DFT results

[r²SCAN+rVV10] a single Mn adatom at a B step (with a triangular microfacet) of Ir(111) (remark: this method missed its lab check on metal adatoms; the program warned about an electronic state): E_ads at the step foot (vs. free atom, negative = bound) = -4.731 eV
[r²SCAN] amorphous oxide of In and Zn in the atomic ratio 1:5, In atom (bonded to 5 O; 2.44 Å from the defect) at an O vacancy (charge +2; the missing O was bonded to 2 In and 2 Zn; nearest metals Zn at 2.0 Å, In at 2.4 Å, Zn at 2.6 Å, In at 2.9 Å and Zn at 3.3 Å) (remark: not checked against measurements; a learned potential made the glass; without the cell's charged background, about 0.2 eV higher per unit of positive charge; with the core hole its sign may differ): initial-state ΔBE(In 1s) vs. the In mean in the defect-free film = 0.35 eV, initial-state chemical shift of the In 1s XPS binding energy from the same atom's defect-free value = -0.04 eV
[r²SCAN on HSE06 geometries] ZB InP, P_In, charge state +1, total spin 1/2, approximate point group C3v (remark: its structure isn't quite that of the measured centre): total spin population on the In atoms = 0.12 electrons, total spin population on the P atoms = 0.88 electrons
[rev-vdW-DF2//r²SCAN+rVV10] pristine β-Ga₂O₃(010), reaction GaCl3(DME)* + 3 H* (on O) → Ga vacancy holding 3 H + GaCl3(DME)(g) (DME = 1,2-dimethoxyethane) at a top Ga atom (originally bonded to 3 O), simulation cell with a 1.37 nm² cross-section parallel to the surface (remark: not checked against measurements; a state may be metastable; the surface is metastable, as it has a lower form): etch product desorption energy = 3.06 eV
[transition-state theory on HSE06-D3(BJ)//r²SCAN+rVV10] fluorinated monoclinic ZrO₂(1̄11) surface at a F coverage of 18.0 nm⁻², ligand transfer F* + AlCl2(CH3) → Cl* + AlFCl(CH3), which hands Cl to a top Zr atom (originally bonded to 5 F and 3 O), simulation cell with a 1.33 nm² cross-section parallel to the surface (remark: r2SCAN+rVV10 missed its lab check on barriers; a higher saddle may lie on the way; the barrier may be largely the molecule's release from another site; the products lie above the transition state; the starting site has a lower form; the surface is metastable, as it has a lower form): common logarithm of the elementary-step rate constant in s⁻¹ at 150 °C, referenced to the adsorbed state = 5.5, common logarithm of the elementary-step rate constant in s⁻¹ at 250 °C, referenced to the adsorbed state = 6.8, common logarithm of the elementary-step rate constant in s⁻¹ at 350 °C, referenced to the adsorbed state = 7.7
[PBEsol on r²SCAN geometries] α-cristobalite SiO2(101) with 4.9 single silanols per nm², then modified (OH replaced by Cl: 1.2 per nm²), recoil ejection of Si from the surface, primary knock-on atom Si, 2.77 Å deeper than the outermost atom, 4 Si–O bonds to the slab, directed along the normal toward vacuum, 1.63 nm² cell, 0 K (remark: not checked against measurements): unrelaxed removal energy of neutral Si (all atoms fixed) = 21.85 eV
[rev-vdW-DF2] HfSi(210) surface reaction SiHF₂* → SiHF* + F* (Si-terminated slab, cell edges b < c < a) (remark: not checked against measurements): reaction energy with each species adsorbed separately = -0.24 eV
[GGA-PBEsol] Ta migration in bulk Ru (remark: the same calculation in r2SCAN missed its lab check): activation enthalpy of diffusion, including any defect formation enthalpy = 5.36 eV
[HSE06 ΔSCF on r²SCAN geometries] amorphous oxide of In and Zn in the atomic ratio 2:1, O atom (neighbours In at 2.17 Å (which has 5 O), In at 2.18 Å (4 O), In at 2.26 Å (6 O), In at 2.30 Å (6 O); 3.77 Å from the defect) at an O vacancy (charge 0; the missing O was bonded to 2 In and 1 Zn; nearest metals In at 1.5 Å, In at 1.9 Å, Zn at 2.1 Å, Zn at 3.6 Å and In at 3.6 Å) (remark: not checked against measurements; a learned potential made the glass; includes a lasting rearrangement of the glass): O 1s core-level binding energy shift relative to the O average in the defect-free film = -0.27 eV
[DD-r²SCAN] w-AlN, Zr_Al-Hf_Al associate, lowest-energy configuration for each charge state (remark: not checked against measurements): lowest principal value of the defect elastic dipole, q = -1, Fermi energy at the valence-band maximum (expansion positive) = 7.9 eV, P2 (principal elastic dipole components ordered P1 ≤ P2 ≤ P3, positive = expansive), q = -1, EF = E_VBM = 35.0 eV, largest elastic dipole eigenvalue at charge -1, Fermi energy at the valence-band maximum (positive if the lattice expands) = 38.9 eV
[PBEsol + non-self-consistent spin-orbit coupling on rescaled r²SCAN geometries] Si2 Zr1 [Cmcm, no. 63], substrate-free layer, 1.83 nm thick, parallel to the (001) plane, 10-atomic-layer film with current flowing along [11̄0] at 300 K (remark: not checked against measurements): ballistic electrical conductance per unit transverse length = 4.27 G₀/nm, ballistic conductance per unit cross-sectional area = 0.182 ×10¹⁵ S/m², ballistic conductance per area normalized to the bulk value = 0.755, bulk-normalized conductivity (CRTA, same τ as bulk) = 0.423
[transition-state theory with Eckart tunneling on PW6B95-D3(BJ)//ωB97X-D3(BJ)] the gas-phase oxidative addition RhCl(CO) + H2S → RhH(SH)Cl(CO) (remark: the same calculation in ωB97M-V missed its lab check on rates; in ωB97M-V at 300 °C it's limited by collisions, so only an upper bound; needs a change of spin, so may be far slower; another path, which needs no crossing of spins, may set the rate; overstated, as the saddle lies below the reactants; may be far slower at low pressure): log10 of the singlet-channel high-pressure limiting rate coefficient in cm³ molecule⁻¹ s⁻¹ at 100 °C = -9.4, log10 of the singlet-channel high-pressure limiting rate coefficient in cm³ molecule⁻¹ s⁻¹ at 200 °C = -9.3, log10 of the singlet-channel high-pressure limiting rate coefficient in cm³ molecule⁻¹ s⁻¹ at 300 °C = -9.3, log10 of the singlet-channel high-pressure limiting rate coefficient in cm³ molecule⁻¹ s⁻¹ at 400 °C = -9.3